When LaScNi2 in Amm2 is calculated with optB86b-vdW (remark: doubtful: it includes the strain energy of another functional's geometry), the E_f is -0.4 eV per atom.
We ran r²SCAN on Pt6Ag2B in Fm-3m, cubic and found that its dimensionless electron–phonon coupling λel-ph is 0.514 and its electron MFP at room temperature is 7.084 nm.
When SrPtSeO6 in P312, trigonal (lattice parameters set to SrPtWO6 values) is calculated with r²SCAN (remark: without LO-TO splitting), the maximum zone-center phonon frequency (no LO-TO splitting) is 678 cm⁻¹.
When H2Pb2SOI2 in Cm, monoclinic is calculated with r2SCAN+rVV10, the E_f is -0.9 eV per atom.
We ran r²SCAN on Cs2KRbAu2P2 in Pm, monoclinic (under 4 GPa) and found that its wavenumber of the lowest-lying optical phonon at the Brillouin zone centre (negative if imaginary) is 46.80 cm⁻¹.
When AgCuIn2Te4 in I-4, tetragonal (under 4 GPa) is calculated with HSE06, the calculated energy gap is 1.2 eV.
When CsCdTlF4 in I4mm, tetragonal is calculated with vdW-DF-cx, the wavenumber of the lowest-lying optical phonon at the Brillouin zone centre (negative if imaginary) is -49.87 cm⁻¹.
When SrCaSn2TeS3 in Pm, monoclinic is calculated with MS-B86bl, the E_f is -1.1 eV per atom.
We ran GGA-PBEsol on Zn2Mg2SeTe3 in R3m and found that its mean atomic volume is 29 Å³ per atom.
We ran GGA-PBEsol on CoCuAl4 in R-3m, rhombohedral and found that its C33 is 179.4 GPa, its C44 is 49.14 GPa, its direction-averaged Drude plasma frequency is 6.257 eV, its ab-plane unscreened plasma frequency is 6.581 eV, its c-axis unscreened plasma energy is 5.554 eV and its mean ρ0 × λ over crystal directions is 9.431 10⁻¹⁶ Ω m².
When HfSnS4 in P3m1 (+1.5% biaxial strain in the (0001) plane) is calculated with GW (G0W0 from HSE06), the calculated energy gap is 2.3 eV.
We ran HSE06@PBE on antifluorite Na2Se in Fm-3m and found that its calculated energy gap is 3.0 eV.
When In3Al2NP4 in R3m, rhombohedral is calculated with PET-OMAD-S (machine-learned potential), the arithmetic mean of the Voigt and Reuss shear moduli is 33.51 GPa, the E_Hill is 88.04 GPa, the C11 is 129.5 GPa, the C12 is 53.70 GPa, the C13 is 46.68 GPa and the C33 is 156.9 GPa.
When KBaSrO6I in R3, rhombohedral is calculated with r²SCAN, the C33 is 102.5 GPa, the C44 is 18.44 GPa, the isotropic Poisson ratio (VRH) is 0.288, the polycrystalline longitudinal sound velocity is 4.191 km s⁻¹, the transverse wave speed cT in a polycrystalline solid is 2.286 km s⁻¹ and the Debye characteristic temperature from elastic data is 288.5 K.
We ran r²SCAN on Ba3SrAsBiO in Imm2, orthorhombic and found that its harmonic average of the effective mass of holes over crystal directions is 0.287 m_e, its highest phonon frequency at q = 0 for the cell used in the calculation is 275.4 cm⁻¹ and its energy of mixing ΔE_mix (reference states: Sr4AsBiO and Ba4AsBiO, both in space group I4mm) is -10.52 meV per atom.
When Ge5C in I-4m2, tetragonal is calculated with SevenNet-0 (machine-learned potential) (remark: doubtful: it relaxed to a cell whose proportions differ from the given one's by over 8%), the mean atomic volume is 19 Å³ per atom.
When YRh2Sn in I4/mmm, tetragonal is calculated with vdW-DF2, the E_f is -0.7 eV per atom.
When MgSr2Sb2 in P-3m1 is calculated with GGA-PBEsol (remark: without LO-TO splitting), the maximum zone-center phonon frequency (no LO-TO splitting) is 155 cm⁻¹.
When Cs3RbNa2Sb2 in P3m1, trigonal is calculated with SG4, the conduction-band effective mass is 0.14 m_e.
When Hf3C2F in P-3m1 is calculated with r2SCAN+D3(BJ)-ATM, the E_f is -1.4 eV per atom.
We ran GGA-PBEsol on LaHfCu2 in P4/mmm, tetragonal (lattice parameters set to LaHfRh2 values) and found that its basal-plane ρλ is 7.671 10⁻¹⁶ Ω m² and its ρ0λ along c is 11.63 10⁻¹⁶ Ω m².
We ran HISS on Sn2AsS in R-3m, rhombohedral (uniaxial strain ε = -2.4% along [11-20]) and found that its mean atomic volume is 23 Å³ per atom.
We ran HSE06 on ordered AlAs0.8Sb0.2 in Imm2, orthorhombic and found that its calculated energy gap is 1.6 eV.
When KLaTl2I6 in R3 is calculated with revM06 (remark: doubtful: it relaxed to a cell whose proportions differ from the given one's by over 8%), the calculated smallest direct gap is 5.604 eV.